First-principles data

Task: estimate the r2SCAN+rVV10//rev-vdW-DF2 result for the reaction [CH3][N]1[SiH]2[N]([CH3])[C]12[CH3]* → [CH3][N]1[Si]2[N]([CH3])[C]12[CH3]* + H* on Co(0001) (remark: not checked against measurements).
Answer: reaction energy (each species adsorbed separately) -0.23 eV

Task: estimate the ωB97M-V/SMD//B3LYP-D4 result for the aqueous-phase reaction of OH⁻ and N(CH$_{3}$)$_{4}$⁺ with the silicon cluster model SiH(OH)$_{2}$-SiH$_{3}$ that breaks the Si–Si bond (3 further explicit waters, etchant at 1 mol/L, its parts already together, associative path) (remark: this method missed its lab check).
Answer: electronic energy of the reactant complex relative to the separated reactants -83.3 kJ/mol, electronic energy of the first intermediate relative to the separated reactants (adduct) -70.2 kJ/mol, electronic energy of the second transition state relative to the separated reactants (Si-Si breaks) -66.3 kJ/mol, electronic energy of the second intermediate relative to the separated reactants (with the bond broken and a new group on the center) -99.7 kJ/mol, electronic energy of the third transition state relative to the separated reactants (H transfer) -83.4 kJ/mol and electronic energy of the product complex relative to the separated reactants -188.1 kJ/mol

Task: estimate the r2SCAN+rVV10 result for the etch step *SnF2 + *O + HF(g) + HF(g) → *SnF2-F + *O-H + HF(g) (HF splitting its H-F bond over SnF2 and O, with a second HF as the proton's relay) on fluorinated rutile SnO2(110), with 4.7 terminal F and 4.7 bridging F per nm² (at a site with one Sn that starts bonded to O at 2.02, O at 2.02, O at 2.03, O at 2.03, F at 2.08 and F at 2.08 Å, 1.29 nm² cell) (remark: not checked against measurements; sensitive to the slab's thickness).
Answer: co-adsorption energy of both molecules before reaction (negative if bound) -0.98 eV, reaction energy (from the separated reactants to the separated products) 0.88 eV, reaction energy (from the separated reactants to the adsorbed products, before desorption) 0.16 eV and desorption energy of the gaseous product 0.72 eV

Q: What does PBEsol on HSE06 geometries give for Al on C's site next to Al on C's site in C (Fd-3m) (charge +1, spin 1/2, about Cs symmetry, nucleus: C with 4 C at 1.50 to 1.56 Å, 1.5 Å from the atom with the most spin)?
A: The isotropic ¹³C hyperfine coupling a is -7.32 MHz, the axial ¹³C hyperfine coupling b (A∥ = a + 2b) is 1.69 MHz and the net spin on the atom (in its Voronoi cell) is 0.008 electrons.

Task: estimate the HSE06 on r2SCAN+rVV10 geometries result for O-deficient, Sc-doped monoclinic Hf$_{0.75}$Zr$_{0.25}$O$_{2}$ (P21/c), 6.25% of cation sites holding Sc and 1.56% of O sites empty for charge neutrality (stress-free, one quasi-random Hf23Zr7Sc2O63 cell) (remark: not checked against measurements).
Answer: calculated band gap (counting any defect levels) 5.13 eV

Q: What does r2SCAN+rVV10//rev-vdW-DF2 give for CH$_{3}$OH* → CH$_{2}$OH* + H* on Ru(0001) precovered with 9.8 CO/nm² (1.02 nm² cell) (remark: the same calculation in rev-vdW-DF2 missed its lab check on clean surfaces' barriers)?
A: The activation barrier from the adsorbed reactant is 1.14 eV, the reverse activation barrier from the separately adsorbed products is 1.04 eV and the energy of the transition state less that on the clean surface, both relative to the gas is 0.20 eV.

Q: What does r2SCAN give for a complex of a Si-for-Hf substitution and a Si-for-Hf substitution in polar orthorhombic HfO$_{2}$ (Pca2$_{1}$) (charge -2, C1 symmetry, local vibrational mode: the 6th highest of 7) (remark: its lab check passed, but had no case like this; may lie within the host's longitudinal optical band)?
A: The isotope shift of the harmonic wavenumber (³⁰Si in place of ²⁸Si at both of the defect's Si) is -3.9 cm-1.

Q: What does HSE06 ΔSCF on r2SCAN+rVV10 geometries give for a C atom (in C4H10InO3; bonded to 3 H and C; one of 2 alike) of the adsorbed product of the step O-InEt2* + O3 → O-InEt(OOOEt)* (earlier: InEt3 binds at O-H and loses Et as C2H6) on α-cristobalite SiO2(101) with 4.9 single silanols per nm² (coverage 0.61 per nm²) (remark: not checked against measurements; the product may have lower forms)?
A: The core-level C 1s binding-energy shift (relative to C bonded to 3 H and C in gaseous InEt3) is 0.07 eV.

Task: estimate the rev-vdW-DF2 result for an ordered monolayer of the carboxylic acid C3H6O2 (R-COOH → RCOO* + ½ H2, R = ethyl) on Pt(111) (clean surface) (5 molecules per nm², 1 per cell) (remark: this kind of calculation missed its lab check).
Answer: monolayer thickness (from the uncoated surface's top atom to the molecules', not counting H) 4.3 Å

Q: What does PBEsol give for NiSi2 (Fm-3m) (fluorite-type structure, in shear on (001) along [100], other stresses relaxed)?
A: The true shear stress (at 19.2% shear strain) is 9.30 GPa, the true shear stress (at 20.1% shear strain) is 9.22 GPa, the true shear stress (at 21% shear strain) is 9.24 GPa, the true shear stress (at 24.5% shear strain) is 9.51 GPa, the true shear stress (at 26.2% shear strain) is 9.25 GPa and the true shear stress (at 28% shear strain) is 9.03 GPa.

Task: estimate the r2SCAN on HSE06 geometries result for a complex of a F-for-O substitution and F at an interstitial site in m-O$_{2}$Zr (charge -1, spin 1/2, on the O site with 3 Zr at a mean 2.09 Å, about C1 symmetry, nucleus: Zr with 6 O at 2.13 to 2.30 Å and 2 F at 2.31 to 2.52 Å, with the most spin) (remark: hardly checked against measurements for such a metal; the orbital term is left out, and may be large; the isotropic part lacks core polarization; in a test radical the isotropic part was over 25% off the all-electron value).
Answer: axial ⁹¹Zr hyperfine coupling b (A∥ = a + 2b) -11.9 MHz

Task: estimate the HSE06 result for C on N's site next to Si on B's site in h-BN (P63/mmc) (at the measured lattice, charge +1, spin 1/2, about Cs symmetry, nucleus: Si with 3 N at 1.67 to 1.94 Å and 1 C at 1.74 Å, part of the defect, 1.74 Å from the atom with the most spin) (remark: the isotropic part lacks core polarization).
Answer: isotropic ²⁹Si hyperfine coupling a 38.0 MHz and axial ²⁹Si hyperfine coupling b (A∥ = a + 2b) -4.28 MHz